First-principles data

At the r2SCAN meta-GGA level, wurtzite BP shows an E − EZB of 13.88 meV atom⁻¹.
According to MS2, SiGe in P-3m1, trigonal has an E − EZB of -8.85 meV atom⁻¹.
According to PET-OMat-S (machine-learned potential), GaSb in R-3m, rhombohedral has an E − EZB of 66.70 meV atom⁻¹.
According to r2SCAN meta-GGA, BeO in I4/m, tetragonal has an E − EZB of 95.22 meV atom⁻¹.